We ran r2SCAN+rVV10 on initially unpassivated silver (111) surface with chlorine adsorbed to an areal density of 3.5 atoms/nm² (0.86 nm^2 surface supercell) (remark: from a provisional projection) and found that its initial-state average ICOHP of the back bonds to Ag left unbroken, for surface Ag that gains 1 added Cl neighbors is -0.62 eV and its mean ICOHP per intact Ag–Ag back bond in the modified surface, surface Ag carrying 1 added Cl is -0.59 eV.